{"compound": "ScAlCO", "space_group": "No. 186", "system": "Cr-on-Sc substitution (Cr_Sc), under the most favorable growth conditions for the defect", "method": "r²SCAN with HSE06 band edges", "remark": "further charges may be stable", "formation energy in the +3 charge state with the Fermi level at the valence band maximum [eV]": 1.96, "formation energy in the +2 charge state with the Fermi level at the valence band maximum [eV]": 1.39, "formation energy in the +1 charge state with the Fermi level at the valence band maximum [eV]": 1.23, "formation energy in the 0 charge state with the Fermi level at the valence band maximum [eV]": 1.00}
{"compound": "wurtzite AlAs", "system": "As vacancy (V_As), under the most favorable growth conditions for the defect", "method": "r²SCAN with HSE06 band edges", "remark": "further charges may be stable", "formation energy in the -3 charge state with the Fermi level at the valence band maximum [eV]": 8.64}
{"compound": "ordered Sr0.5Ca0.5Se", "space_group": "No. 129", "system": "Br-on-Se substitution (Br_Se), growth environment most conducive to this defect, lattice site 2c (0.25, 0.25, 0.38)", "method": "r²SCAN+rVV10 with HSE06 band edges", "remark": "further charges may be stable", "formation energy in the +1 charge state with the Fermi level at the valence band maximum [eV]": -2.78, "formation energy in the 0 charge state with the Fermi level at the valence band maximum [eV]": 0.17}
{"compound": "chalcopyrite CuBS2", "system": "P-on-S substitution (P_S), under the most favorable growth conditions for the defect", "method": "r²SCAN with HSE06 band edges", "formation energy in the +1 charge state with the Fermi level at the valence band maximum [eV]": 2.01, "formation energy in the 0 charge state with the Fermi level at the valence band maximum [eV]": 1.03, "formation energy in the -1 charge state with the Fermi level at the valence band maximum [eV]": 2.18}
{"compound": "ordered CdTe0.25Se0.25S0.5", "space_group": "No. 121", "system": "F-on-S substitution (F_S), under the most favorable growth conditions for the defect", "method": "r²SCAN+rVV10 with HSE06 band edges", "remark": "further charges may be stable", "formation energy in the +1 charge state with the Fermi level at the valence band maximum [eV]": -0.18, "formation energy in the -1 charge state with the Fermi level at the valence band maximum [eV]": 2.80}
{"compound": "Sr6ZrO8", "space_group": "No. 225", "system": "Li-on-Sr substitution (Li_Sr), under the most favorable growth conditions for the defect", "method": "r²SCAN with HSE06 band edges", "formation energy in the +1 charge state with the Fermi level at the valence band maximum [eV]": 1.25, "formation energy in the 0 charge state with the Fermi level at the valence band maximum [eV]": 1.71, "formation energy in the -1 charge state with the Fermi level at the valence band maximum [eV]": 2.88}
{"compound": "Mg2C", "space_group": "Fm-3m", "system": "Li on Mg's site, in the growth that favours it most", "method": "r²SCAN with HSE06 band edges", "formation energy in the 0 charge state with the Fermi level at the valence band maximum [eV]": 1.26, "formation energy in the -1 charge state with the Fermi level at the valence band maximum [eV]": 1.35}
{"compound": "α-quartz SiO2", "space_group": "P3221", "system": "Pb on Si's site, in the growth that favours it most", "method": "r²SCAN with HSE06 band edges", "formation energy in the +1 charge state with the Fermi level at the valence band maximum [eV]": 1.70, "formation energy in the 0 charge state with the Fermi level at the valence band maximum [eV]": 2.92, "formation energy in the -1 charge state with the Fermi level at the valence band maximum [eV]": 7.54, "formation energy in the -2 charge state with the Fermi level at the valence band maximum [eV]": 12.73}
{"compound": "RuP3", "space_group": "No. 2", "system": "Se-on-P substitution (Se_P), most favourable growth environment for this defect, position 2i, (x, y, z) = (0.18, 0.05, 0.94)", "method": "r²SCAN with HSE06 band edges", "remark": "further charges may be stable", "formation energy in the +1 charge state with the Fermi level at the valence band maximum [eV]": -0.36, "formation energy in the 0 charge state with the Fermi level at the valence band maximum [eV]": 1.55}
{"compound": "C17H17ClN2O3", "space_group": "No. 2", "system": "S-on-O substitution (S_O), 2i site, fractional coordinates 0.13, 0.06, 0.26, in equilibrium with the competing phases the host would decompose into", "method": "r²SCAN+rVV10 with HSE06 band edges", "remark": "further charges may be stable", "formation energy in the 0 charge state with the Fermi level at the valence band maximum [eV]": 0.09}
{"compound": "ordered Ba0.25Sr0.75F2", "space_group": "No. 221", "system": "La-on-Sr substitution (La_Sr), under the most favorable growth conditions for the defect", "method": "r²SCAN with HSE06 band edges", "remark": "further charges may be stable", "formation energy in the +1 charge state with the Fermi level at the valence band maximum [eV]": -7.07}
{"compound": "Ag2GaAlSe4", "space_group": "I-4", "system": "Ga on Ag's site, site 2a at 0 0 0, in the growth that favours it most", "method": "r²SCAN+rVV10 with HSE06 band edges", "remark": "further charges may be stable", "formation energy in the +2 charge state with the Fermi level at the valence band maximum [eV]": -0.52, "formation energy in the +1 charge state with the Fermi level at the valence band maximum [eV]": 0.49, "formation energy in the 0 charge state with the Fermi level at the valence band maximum [eV]": 1.59}
{"compound": "ordered AlSb0.125As0.875", "space_group": "No. 216", "system": "Tb-on-Al substitution (Tb_Al), 16e site at (0.62, 0.62, 0.62), most favorable growth conditions for the defect", "method": "r²SCAN with HSE06 band edges", "formation energy in the 0 charge state with the Fermi level at the valence band maximum [eV]": 1.80}
{"compound": "In4As3P", "space_group": "Pmm2", "system": "As vacancy, site 1c at 0.5 0 0.25, in the growth that favours it most", "method": "r²SCAN+rVV10 with HSE06 band edges", "formation energy in the +3 charge state with the Fermi level at the valence band maximum [eV]": 1.72, "formation energy in the +2 charge state with the Fermi level at the valence band maximum [eV]": 1.93, "formation energy in the +1 charge state with the Fermi level at the valence band maximum [eV]": 1.74, "formation energy in the -1 charge state with the Fermi level at the valence band maximum [eV]": 2.76, "formation energy in the -2 charge state with the Fermi level at the valence band maximum [eV]": 4.10}
{"compound": "Ba2Zr7O16", "space_group": "No. 148", "system": "Zr vacancy (V_Zr), 18f position, fractional coordinates 0.0, 0.37, 0.88, synthesis conditions most favouring the defect", "method": "r²SCAN with HSE06 band edges", "formation energy in the +4 charge state with the Fermi level at the valence band maximum [eV]": 2.27, "formation energy in the +3 charge state with the Fermi level at the valence band maximum [eV]": 2.27, "formation energy in the +2 charge state with the Fermi level at the valence band maximum [eV]": 3.39, "formation energy in the +1 charge state with the Fermi level at the valence band maximum [eV]": 4.62, "formation energy in the 0 charge state with the Fermi level at the valence band maximum [eV]": 5.85, "formation energy in the -1 charge state with the Fermi level at the valence band maximum [eV]": 7.74}
{"compound": "ordered Mg0.25Cd0.5Zn0.25Te", "space_group": "No. 82", "system": "Li-on-Zn substitution (Li_Zn), under the most favorable growth conditions for the defect", "method": "r²SCAN+rVV10 with HSE06 band edges", "formation energy in the +1 charge state with the Fermi level at the valence band maximum [eV]": 1.36, "formation energy in the 0 charge state with the Fermi level at the valence band maximum [eV]": 1.10, "formation energy in the -1 charge state with the Fermi level at the valence band maximum [eV]": 1.20}